Computed values

PBEsol run on Hf2MoPb2Zr in C2/m, No. 12, neutral Pb_Hf, 36 atoms/cell finished: DOS within ~0.4 eV of EF = 0.631 states/eV per atom
optB88-vdW run on NbWSe4 in P-6m2, neutral Se vacancy (next to 3 W), 24-atom cell (remark: doubtful) finished: DOS within ~0.4 eV of EF = 0.487 states/eV per atom
LDA run on InSn3 in I4/mmm, No. 139 finished: DOS within ~0.4 eV of EF = 0.491 states/eV per atom
PBEsol run on As2Li2Mg3Se in P4/mmm, No. 123, neutral V_As, 32 atoms/cell finished: DOS within ~0.4 eV of EF = 0.147 states/eV per atom
TPSS run on BiCuOTe in P4/nmm, No. 129, neutral V_Bi, 32 atoms/cell finished: DOS within ~0.4 eV of EF = 0.255 states/eV per atom
PBEsol run on TaC in F-43m finished: DOS within ~0.4 eV of EF = 0.375 states/eV per atom
r2SCAN run on Ir7Sc4Si6 in Im-3m, No. 229 finished: DOS within ~0.4 eV of EF = 0.394 states/eV per atom
RPBE run on ordered Hf0.5Ti0.5W2 in F-43m, No. 216, Nb_W, x_Nb = 6.25% finished: DOS within ~0.4 eV of EF = 0.517 states/eV per atom